{"compound": "NaPbSeCl", "space_group": "R3m", "method": "PBEsol", "Debye temperature ΘD from the average sound velocity [K]": 183.6}
{"compound": "GeSiC3", "space_group": "R-3m", "method": "rVV10", "Debye temperature ΘD from the average sound velocity [K]": 852.0}
{"compound": "MnFe2In3", "space_group": "Cmmm", "method": "MACE-MPA-0 (machine-learned potential)", "Debye temperature ΘD from the average sound velocity [K]": 279.1}
{"compound": "LuSc2Ga2N5", "space_group": "R-3m", "method": "PBEsol", "Debye temperature ΘD from the average sound velocity [K]": 549.8}
{"compound": "BaMg8As6", "space_group": "R-3", "method": "PBEsol", "Debye temperature ΘD from the average sound velocity [K]": 305.1}
{"compound": "ZrPdSi", "space_group": "P-6m2", "method": "HSE06", "Debye temperature ΘD from the average sound velocity [K]": 409.1}
{"compound": "CaPd2Sn", "space_group": "P4/mmm", "method": "HSE06", "Debye temperature ΘD from the average sound velocity [K]": 221.3}
{"compound": "LiGa3As2Te2", "space_group": "P-4m2", "method": "PBEsol", "Debye temperature ΘD from the average sound velocity [K]": 221.3}
{"compound": "Rb3Ag2AuCl6", "space_group": "C2/m", "method": "HSE06", "Debye temperature ΘD from the average sound velocity [K]": 69.45}
{"compound": "Nb2AlN", "space_group": "R-3m", "method": "PBEsol", "Debye temperature ΘD from the average sound velocity [K]": 307.4}
{"compound": "ScZn2Ge", "space_group": "P4/mmm", "method": "HSE06", "Debye temperature ΘD from the average sound velocity [K]": 399.4}
{"compound": "ReIr5", "space_group": "Cmmm", "method": "PBEsol", "Debye temperature ΘD from the average sound velocity [K]": 449.2}
{"compound": "Li4HfS4", "space_group": "I-42m", "method": "PBEsol", "Debye temperature ΘD from the average sound velocity [K]": 258.1}
{"compound": "ordered Sc0.2Al0.8N", "space_group": "I4/m", "method": "PBEsol", "Debye temperature ΘD from the average sound velocity [K]": 1078}
{"compound": "ordered MgGeP1.5As0.5", "space_group": "C2", "method": "SevenNet-l3i5+D3(BJ) (machine-learned potential)", "Debye temperature ΘD from the average sound velocity [K]": 311.6}
{"compound": "FeCoSi4", "space_group": "I422", "method": "HSE06", "Debye temperature ΘD from the average sound velocity [K]": 704.5}
{"compound": "Cd5ZnS4Te2", "space_group": "Cm", "method": "PET-MAD-S 1.6+D3(BJ) (machine-learned potential)", "Debye temperature ΘD from the average sound velocity [K]": 196.2}
{"compound": "ordered Mg0.5Zn0.5Zr", "space_group": "P4mm", "method": "PBEsol", "Debye temperature ΘD from the average sound velocity [K]": 315.3}
{"compound": "YInCO", "space_group": "P63mc", "method": "PBEsol", "Debye temperature ΘD from the average sound velocity [K]": 449.2}
{"compound": "Ba2IrNiO6", "space_group": "Fm-3m", "method": "PBEsol", "Debye temperature ΘD from the average sound velocity [K]": 418.0}
{"compound": "Ge4P5N3", "space_group": "R3", "method": "PET-OMAD-S (machine-learned potential)", "Debye temperature ΘD from the average sound velocity [K]": 409.8}
{"compound": "NbMoPt4", "space_group": "Pmmm", "method": "HSE06", "Debye temperature ΘD from the average sound velocity [K]": 382.3}
{"compound": "SrSnP2O8", "space_group": "P-3", "method": "HSE06", "Debye temperature ΘD from the average sound velocity [K]": 383.1}
{"compound": "Ca2Li2HfSe5", "space_group": "C2/m", "method": "MACE-MPA-0+D3(BJ) (machine-learned potential)", "Debye temperature ΘD from the average sound velocity [K]": 283.2}
{"compound": "ordered SbTeSe0.5S0.5", "space_group": "P-1", "method": "PET-OMAD-S+D3(BJ) (machine-learned potential)", "Debye temperature ΘD from the average sound velocity [K]": 168.0}
{"compound": "LaPd4Zn", "space_group": "Cmmm", "method": "HSE06", "Debye temperature ΘD from the average sound velocity [K]": 264.9}
{"compound": "LiSr2AuO4", "space_group": "P4/mmm", "method": "PBEsol", "Debye temperature ΘD from the average sound velocity [K]": 378.2}
{"compound": "ordered Sn0.5Si0.5O2", "space_group": "P63", "method": "rigid-ion Morse (force field)", "remark": "doubtful", "Debye temperature ΘD from the average sound velocity [K]": 359.5}
{"compound": "InAl2Sb3", "space_group": "Imm2", "method": "PET-OMAD-S (machine-learned potential)", "Debye temperature ΘD from the average sound velocity [K]": 237.9}
{"compound": "ordered In0.8Ga0.2Sb", "space_group": "R3m", "method": "r²SCAN", "Debye temperature ΘD from the average sound velocity [K]": 210.8}
{"compound": "ordered GaAs0.5Sb0.5", "space_group": "R-3m", "method": "PBEsol", "Debye temperature ΘD from the average sound velocity [K]": 231.7}
{"compound": "Hf2MoPd", "space_group": "P4/mmm", "method": "HSE06", "Debye temperature ΘD from the average sound velocity [K]": 265.0}